Calculated properties

r²SCAN and HSE06 gives triclinic Ba2(O2)F6 in P-1 a static εr of 11.8. r²SCAN gives CuScOTe in P4/nmm a static εr of 31.6. r²SCAN predicts that rhombohedral magnesium monosulfide in R3m has a static εr of 6.3. Experiment gives MgS (rock salt, Fm-3m) a static permittivity of 11. r²SCAN gives Ba2TbSbO6 in Fm-3m (remark: has imaginary modes) a static εr of 22.7. r²SCAN predicts that sulvanite-type copper tantalum selenide in P-43m has a static εr of 6.8. r²SCAN and r²SCAN+rVV10 predicts that monoclinic BiN2F3 in P21/m has a static εr of 9.2. r²SCAN gives rhombohedral potassium hexahydroxostannate(IV) in R-3 a static εr of 6.5. r²SCAN predicts that tetragonal Ti2FePtSb2 in I-42d has a static εr of 32.5.